Formula	Space group	Case	Method	Surface energy [J/m^2]
rhombohedral BiAlF6(11-20) slab	R-3, #148	top layer F, then 2 F	r2SCAN	0.58
triclinic MnSb2F12(011) slab	P-1, #2	top layer F, then F and F	r2SCAN+U+rVV10	0.32
trigonal NiPt2O6(10-10) slab	P-31m, #162	top layer half a layer of NiO2, then PtO2	r2SCAN	1.63
monoclinic Ba8NiPdAu2(010) slab	P2/m, #10	top layer half a layer of Ba2Pd, then Ba2Au	r2SCAN	0.51
monoclinic Cs2GeSe4(001) slab	C2/m, #12	top layer Se, then Cs	r2SCAN+rVV10	0.22
Y2PdAu	P21/m	(001) surface, ending in Y over Au	r2SCAN	1.28
1T-lithium titanium disulfide(0001) slab	P-3m1, #164	top layer half a layer of Li, then S	r2SCAN	0.65
Pt6B	C2/c	(010) surface, ending in half a plane of Pt over 2 Pt	r2SCAN	1.77